Calculated properties

Formula	System	Theory	Remark	EB(Zn 2p) − ⟨EB(Zn 2p, defect-free film)⟩ [eV]
amorphous ternary oxide containing gallium and zinc in a mole ratio of 1 to 1	Zn atom (neighbours O at 1.94, 1.95 and 2.03 Å; H at 1.61 Å; nearest metal Ga at 3.05 Å; 1.61 Å from the defect) at an O vacancy holding one H (charge +1; as H on metal; the missing O was bonded to 2 Ga and 1 Zn; nearest metals Zn at 1.9 Å, Ga at 2.1 Å, Ga at 2.2 Å, Ga at 3.2 Å and Zn at 3.2 Å)	r2SCAN ΔSCF	not checked against measurements; a learned potential made the glass; without the cell's charged background, about 0.2 eV higher per unit of positive charge	-0.01